First-principles data

Y5Pt2Ag (I4/mcm), neutral Y-on-Ag antisite, 32-atom cell, from the pure elements | PET-OMat-S (machine-learned potential) | defect formation enthalpy ΔHf 1.69 eV
SnGeSi (I4̄m2), neutral V_Si (next to 4 Ge), 30-atom cell, chemical potentials of the pure elements | MACE-MPA-0 (machine-learned potential) | defect formation enthalpy ΔHf 1.30 eV
La₂MnRh₃Sb₄ (P4̄m2), neutral Sb_Rh (4-fold site), 30-atom cell, chemical potentials of the pure elements | vdW-DF-C09 (remark: doubtful: it includes the strain energy of another functional's geometry) | defect formation enthalpy ΔHf 2.24 eV
ScGa₃Al₂N₆ (R3), neutral Gaᵢ, 48-atom cell, chemical potentials of the pure elements | hybrid DFT (HSE06) (remark: doubtful: it includes the strain energy of another functional's geometry) | defect formation enthalpy ΔHf 7.82 eV
IrNi₅ (P6̄2m), neutral Ni_Ir, 36-site supercell, μ_Ir at the Ir-rich limit | DFT (r2SCAN) | defect formation enthalpy ΔHf 0.21 eV
CaAl2Si2 (P63/mmc), neutral Ca vacancy, 30-atom cell, from the pure elements | PET-OMAD-S (machine-learned potential) | defect formation enthalpy ΔHf 3.12 eV
La₂Pd₂PAsO₂ (P4mm), neutral V_La (site 1 of 2), 32-atom cell, chemical potentials of the pure elements | r2SCAN+D3(BJ)+SOC | defect formation enthalpy ΔHf 7.76 eV
ScNi2Au (P4/mmm), neutral Au-on-Ni antisite, 32-atom cell, from the pure elements | DFT (PBEsol) | defect formation enthalpy ΔHf 0.59 eV
TaTe3 (P21/m), neutral Ta interstitial, 32-atom cell, Ta-rich | N12 (remark: doubtful: it includes the strain energy of another functional's geometry) | defect formation enthalpy ΔHf 1.31 eV
TiNb₁₄Al (P4/mmm), neutral V_Nb (site 4 of 5), 32-atom cell, chemical potentials of the pure elements | DFT (r2SCAN) | defect formation enthalpy ΔHf 2.03 eV
WCl₄ (C2/m), neutral Clᵢ, 40-site supercell, μ_Cl at the Cl-rich limit | r2SCAN+rVV10 | defect formation enthalpy ΔHf 0.99 eV
Rb₃RhF₆ (P1̄), neutral Rbᵢ, 30-atom cell, chemical potentials of the pure elements | SevenNet-l3i5+D3(BJ) (machine-learned potential) | defect formation enthalpy ΔHf -1.64 eV
TaMo₂ (I4/mmm), neutral V_Ta, 27-site supercell, μ_Ta at the Ta-rich limit | DFT (r2SCAN) | defect formation enthalpy ΔHf 5.01 eV
LaY₄Se₅ (R3̄m), neutral V_Y (site 1 of 2), 30-atom cell, chemical potentials of the pure elements | hybrid DFT (HSE06) (remark: doubtful: it includes the strain energy of another functional's geometry) | defect formation enthalpy ΔHf 0.49 eV
cubic quadruple perovskite Mn₇CdO₁₂, neutral V_Mn (6-fold site), 40-atom cell, chemical potentials of the pure elements | DFT (r2SCAN) (remark: doubtful) | defect formation enthalpy ΔHf 4.43 eV
Y₄Se₅Te (C2/m), neutral Te_Se (site 2 of 3), 30-atom cell, chemical potentials of the pure elements | optB88-vdW (remark: doubtful: it includes the strain energy of another functional's geometry) | defect formation enthalpy ΔHf 0.62 eV
TiNbPdZn (P4mm), neutral Zn_Nb, 32-atom cell, chemical potentials of the pure elements | r2SCAN+D3(BJ) | defect formation enthalpy ΔHf 0.06 eV
Ga₆AlAs₄Sb₃ (Cm), neutral Ga_As (site 1 of 4), 42-atom cell, chemical potentials of the pure elements | MACE-MPA-0 (machine-learned potential) | defect formation enthalpy ΔHf 1.19 eV
Hf₃VCN₃ (Amm2), neutral vanadium-on-Hf antisite (next to 1 C and 5 N), 32-atom cell, chemical potentials of the pure elements | DFT (LDA) (remark: doubtful: it includes the strain energy of another functional's geometry) | defect formation enthalpy ΔHf 2.54 eV
Ga₇N₃As₄ (R3), neutral V_Ga (site 3 of 3), 42-atom cell, chemical potentials of the pure elements | DFT (r2SCAN) | defect formation enthalpy ΔHf 3.33 eV
AuCu₂ (P6₃/mmc), neutral Cᵢ, 36-site supercell, μ_Cu at the Cu-rich limit | DFT (PBEsol) | defect formation enthalpy ΔHf 3.20 eV
CoNiAl₆ (R3m), neutral Al_Ni, 32-atom cell, chemical potentials of the pure elements | DFT (r2SCAN) (remark: doubtful: it includes the strain energy of another functional's geometry) | defect formation enthalpy ΔHf -0.80 eV
Ta₃WCu₄Al₄ (Cm), neutral V_Ta (next to 7 Al, 5 Cu and 4 Ta), 36-atom cell, chemical potentials of the pure elements | DFT (LDA) (remark: doubtful: it includes the strain energy of another functional's geometry) | defect formation enthalpy ΔHf 3.64 eV
AuAgSb (F-43m), neutral Sb-on-Au antisite, 24-atom cell, from the pure elements | r2SCAN+SOC | defect formation enthalpy ΔHf 1.30 eV